Computed values

| Compound | Symmetry | System | Method | Result |
|---|---|---|---|---|
| strontium magnesium fluoride | No. 123 | - | PBEsol | harmonic mean of the directional hole effective masses 2.093 m₀ |
| molybdenum ditelluride | - | 2D slab, two monolayers stacked with a 180° twist, tellurium over hollow sites | LDA | interlayer binding energy of the bilayer 0.154 J/m² |